Simulation summary

Within PBE0-D3(BJ)//ωB97X-D3(BJ), the gas-phase electron-impact dissociative ionization e + YHCl2 → YHCl⁺ + Cl + 2e (remark: not checked against measurements) is found to have a thermochemical reaction threshold ΔE(0 K) of 11.68 eV.
Within CCSD(T)//ωB97X-D3(BJ), the gas-phase dissociative electron attachment e⁻ + AlH(NEtMe2) → AlH⁻ + NEtMe2 (remark: not checked against measurements) is found to have a thermochemical reaction threshold ΔE(0 K) of 0.55 eV.